First-principles data

## C7H3N3O4 (space group Pbcn)
HSE results
calculated bandgap: 3.36 eV

## C20H15NS (space group P21)
r2SCAN+rVV10 results
Bader volume averaged over C sites: 11.1 Å3
Bader volume averaged over H sites: 6.4 Å3
Bader volume averaged over N sites: 13.1 Å3
Bader volume averaged over S sites: 26.1 Å3

## AgFe₂N₃Sr₂ (space group No. 15)
r²SCAN results
elastic stiffness C46: -10.4 GPa

## AlO₆Sc₂V (space group No. 146)
r2SCAN+U results
formation energy: -3.40 eV/atom

## Cl₆H₂Ir (space group No. 15)
r2SCAN+rVV10 shifted to the HSE06 gap results
principal index of refraction at λ = 589 nm with vibration direction 36° from c: 1.82
refractive index n_b at 589 nm: 2.00
refractive index n at 28° from [100] (λ = 589 nm): 2.50

## Cu₂LaO₄ (space group No. 15)
r²SCAN results
magnetization M: 0.00 μB per atom

## Br₇KTi₂ (space group No. 11)
r2SCAN+U+rVV10 results
magnetization M: 0.00 μB per atom

## CuNi₂Ru (space group No. 123)
r²SCAN results
CIE 1976 lightness: 89
color coordinate a*: -1
colour coordinate b*: 5
colour coordinate C* (CIELAB): 5

## AmCs₃F₈ (space group No. 139)
r²SCAN results
EFG V_zz (F): 9.32 ×10²¹ V/m²
electric field gradient asymmetry η at the fluorine nucleus: 0.03

## Mn₃VZr₂ (space group No. 194)
r²SCAN results
Zr 4d partial density of states at the Fermi level per eV per Zr atom: 0.66
V 3d partial density of states at the Fermi level per eV per V atom: 0.65
Mn 3d partial density of states at the Fermi level per eV per Mn atom: 0.49

## NdBe13 (space group Fm-3c)
r²SCAN results
ε_1 at 633 nm: 3.0
imaginary part of the dielectric constant at a wavelength of 633 nm: 15

## Ca2NiTe4O10Cl2 (space group P-1)
r2SCAN+U results
K/G: 2.05
v_l: 4.21 km/s
transverse speed of sound: 2.29 km/s
Debye sound velocity v_D: 2.55 km/s
Θ_D: 298 K
κ_ph,min: 0.75 W/mK